Computed values

Crystal	Symmetry	Case	Method	Remark	Result
Sc2Ge2Se7	C2/m	-	vdW-DF	-	volume per atom 30 Å^3/atom
cubic perovskite lead metastannate	-	-	RPA@r2SCAN	-	formation energy per atom -1.6 eV/atom
LaCrCl2F4	I4/mmm	spins alternating (001) planes	r2SCAN+rVV10	-	volume per atom 23 Å^3/atom
titanium thallium nitride (Ti2TlN)	#160	-	revTPSS	doubtful: it includes the strain energy of another functional's geometry	formation energy per atom -1.0 eV/atom
ordered Sc0.5Ga0.5N	#166	-	LDA	-	formation energy per atom -1.5 eV/atom
PtCo2CuAl4 intermetallic	#166	-	HSE	-	electronic DOS in a window of about ±0.2 eV centered on the Fermi energy 0.151 states/eV per atom
orthorhombic barium metasilicate	-	+1.2% equibiaxial strain in (001)	HSE	-	computed direct band gap 6.431 eV; 50th-percentile optical transition energy 13.11 eV
Fe2RuMn3Ni2 intermetallic	#160	-	GGA-PBEsol	doubtful	formation energy per atom 0.1 eV/atom